Computed values

r2SCAN gives amorphous Ta55Hf27Zr10Nb8 oxide (remark: a learned potential made the glass) a static dielectric constant of 17.959. r2SCAN predicts that a-(Si0.8Ti0.2)O2 (remark: a learned potential made the glass) has a static dielectric constant of 5.179. r2SCAN predicts that amorphous germanium-antimony-tellurium-selenium (30 at.% Ge, 15 at.% Sb, 18 at.% Te and 37 at.% Se) (remark: a learned potential made the glass) has a static dielectric constant of 21.911. r2SCAN gives amorphous Si59Al20Li12Y9 oxide (remark: a learned potential made the glass) a static dielectric constant of 6.093. r2SCAN gives a-Si26.4Mg17.6O27.5N28.6 (remark: a learned potential made the glass) a static dielectric constant of 9.085. r2SCAN gives a-Zn-Ga-Al-O (cation ratio Zn:Ga:Al = 54:29:17) (remark: a learned potential made the glass) a static dielectric constant of 11.402. r2SCAN gives a-Hf16Si13.8Zr6.5O45.9N17.8 (remark: a learned potential made the glass) a static dielectric constant of 15.583. r2SCAN gives amorphous Ti-doped Ta2O5 (18 cation % Ti) (remark: a learned potential made the glass) a static dielectric constant of 19.647. r2SCAN predicts that amorphous La-doped ZrO2 (11 cation % La) (remark: a learned potential made the glass) has a static dielectric constant of 23.325. r2SCAN predicts that amorphous Si78Al22 oxynitride with 70% N (remark: a learned potential made the glass) has a static dielectric constant of 7.719. r2SCAN predicts that a-Ti-La-Hf-Si-O (cation ratio Ti:La:Hf:Si = 55:21:14:10) (remark: a learned potential made the glass) has a static dielectric constant of 23.020. r2SCAN gives amorphous Si68Al32 oxynitride with 68% N (remark: a learned potential made the glass) a static dielectric constant of 7.984. r2SCAN predicts that amorphous Ge39P5Te56 (remark: a learned potential made the glass) has a static dielectric constant of 27.732. r2SCAN predicts that a-Al-Zr-Sr-O (cation ratio Al:Zr:Sr = 51:28:21) (remark: a learned potential made the glass) has a static dielectric constant of 12.209. r2SCAN gives amorphous Hf51Zr39Ti10 oxide (remark: a learned potential made the glass) a static dielectric constant of 22.770. r2SCAN gives a-Y28.6Si7.5La5.4O43.9N14.6 (remark: a learned potential made the glass) a static dielectric constant of 20.213.